Crystal & Symmetry & Case & Method & Result & experiment \\
\hline
BiYTe₃ & R3m, #160 & - & r2SCAN+rVV10 & crystallographic density Dx 6.52 g/cm³; energy relative to the most stable decomposition products 26 meV per atom; cohesive energy Ec 3.81 eV/atom & BiYTe3 (Bi2Te2S type, R-3m): density = 6.78 g/cm³ (directly measured density) \\
Ga₂Sr₂O₅ & Pbca, #61 & - & r2SCAN+rVV10 & crystallographic density Dx 5.27 g/cm³; energy relative to the most stable decomposition products -10 meV per atom; cohesive energy Ec 5.34 eV/atom & - \\
WC-type ZrSe & P-6m2, #187 & - & PBEsol & crystallographic density Dx 7.28 g/cm³; energy relative to the most stable decomposition products -149 meV per atom; total density of states (TDOS) at EF 0.09 per eV per atom & - \\
Zr₄ON₃ & Cmmm, #65 & - & r²SCAN & crystallographic density Dx 7.26 g/cm³; energy relative to the most stable decomposition products 77 meV per atom; cohesive energy Ec 7.10 eV/atom; total density of states (TDOS) at EF 0.33 per eV per atom & - \\
Co3Ga2Ge & Cmmm & no spin & r²SCAN & crystallographic density Dx 9.27 g/cm³; cohesive energy Ec 4.00 eV/atom; total density of states (TDOS) at EF 0.85 per eV per atom & - \\
Ru₃Ge₇ & Im-3m, #229 & - & r²SCAN & crystallographic density Dx 8.24 g/cm³; energy relative to the most stable decomposition products 87 meV per atom; cohesive energy Ec 4.75 eV/atom; total density of states (TDOS) at EF 0.41 per eV per atom & - \\
tantalum ditelluride & P-6m2, #187 & - & rev-vdW-DF2 & crystallographic density Dx 9.09 g/cm³; energy relative to the most stable decomposition products 39 meV per atom; total density of states (TDOS) at EF 0.96 per eV per atom & TaTe2 (phase not stated): density = 9.4 g/cm³ (monoclinic) \\
hafnium & Fm-3m, #225 & - & r²SCAN & crystallographic density Dx 13.21 g/cm³; cohesive energy Ec 6.28 eV/atom; total density of states (TDOS) at EF 1.344 per eV per atom & Hf (P63/mmc): density = 13.28 g/cm³ (298 K, from structural data), cohesive energy = 148.5 kcal/mol (298 K) \\
V₃Ti₄ & P2₁/m, #11 & - & r²SCAN & crystallographic density Dx 5.04 g/cm³; cohesive energy Ec 4.68 eV/atom; total density of states (TDOS) at EF 0.87 per eV per atom & - \\
Ni2Te3O8 & C2/c & - & r2SCAN+U & crystallographic density Dx 5.64 g/cm³; energy relative to the most stable decomposition products -19 meV per atom & - \\
AsS₂ & C2/m, #12 & - & r2SCAN+rVV10 & crystallographic density Dx 3.58 g/cm³; energy relative to the most stable decomposition products 59 meV per atom; cohesive energy Ec 3.16 eV/atom & - \\
Zn₂AuCs & R3m, #160 & - & rev-vdW-DF2 & crystallographic density Dx 6.58 g/cm³; energy relative to the most stable decomposition products -3 meV per atom; total density of states (TDOS) at EF 0.40 per eV per atom & - \\
GaZn₂Sr₃ & C2/c, #15 & - & r²SCAN & crystallographic density Dx 4.12 g/cm³; energy relative to the most stable decomposition products 13 meV per atom; cohesive energy Ec 2.15 eV/atom; total density of states (TDOS) at EF 0.64 per eV per atom & - \\
tetragonal sodium niobium oxide & P4/mbm, #127 & - & r²SCAN & crystallographic density Dx 4.58 g/cm³; energy relative to the most stable decomposition products 15 meV per atom; cohesive energy Ec 5.93 eV/atom & NaNbO3 (orthorhombic, Pbcm): density = 4.55 g/cm³ \\
NiAg₂F₄ & P2₁/c, #14 & - & r²SCAN & crystallographic density Dx 6.45 g/cm³; energy relative to the most stable decomposition products 8 meV per atom; cohesive energy Ec 3.60 eV/atom & - \\
Al₁₅Cu₈SbO₃₂ & C2/m, #12 & - & r2SCAN+U & crystallographic density Dx 4.77 g/cm³; energy relative to the most stable decomposition products 66 meV per atom; total density of states (TDOS) at EF 0.22 per eV per atom & - \\
chalcopyrite AgGaSe2 & I-42d & - & r2SCAN+rVV10 & crystallographic density Dx 5.69 g/cm³; energy relative to the most stable decomposition products -28 meV per atom; cohesive energy Ec 3.42 eV/atom & density = 5.84 g/cm³ (chalcopyrite, X-ray), cohesive energy = 3.651 eV per atom (mass spectrometry) \\
NiZnAs₂O₇ & P2₁/c, #14 & - & r2SCAN+U & crystallographic density Dx 4.82 g/cm³; energy relative to the most stable decomposition products 21 meV per atom & - \\
Sn4P3 & R-3m & - & r2SCAN+rVV10 & crystallographic density Dx 5.87 g/cm³; energy relative to the most stable decomposition products 7 meV per atom; cohesive energy Ec 3.55 eV/atom; total density of states (TDOS) at EF 0.23 per eV per atom & density = 5.87 g/cm³ (As3Sn4 type, X-ray diffraction) \\
Al₂Ta₃C & P4₁32, #213 & - & PBEsol & crystallographic density Dx 11.64 g/cm³; energy relative to the most stable decomposition products 0 meV per atom; total density of states (TDOS) at EF 0.30 per eV per atom & - \\
BeCd₃Se₄ & P-43m, #215 & - & r2SCAN+rVV10 & crystallographic density Dx 5.47 g/cm³; energy relative to the most stable decomposition products 37 meV per atom; cohesive energy Ec 3.07 eV/atom & - \\
ZrNiGe2 & Pbam & - & r²SCAN & crystallographic density Dx 7.88 g/cm³; energy relative to the most stable decomposition products 57 meV per atom; cohesive energy Ec 5.11 eV/atom; total density of states (TDOS) at EF 0.47 per eV per atom & - \\
digallium tritelluride & Cc, #9 & - & r2SCAN+rVV10 & crystallographic density Dx 5.56 g/cm³; energy relative to the most stable decomposition products -4 meV per atom; cohesive energy Ec 3.10 eV/atom & Ga2Te3 (F-43m): cohesive energy = 3.04 eV per atom (heats of formation); Ga2Te3 (sphalerite, F-43m): density = 5.75 g/cm³ \\
Ru₂ZrMgH₆ & Fm-3m, #225 & - & r²SCAN & crystallographic density Dx 6.23 g/cm³; cohesive energy Ec 3.61 eV/atom; total density of states (TDOS) at EF 0.366 per eV per atom & - \\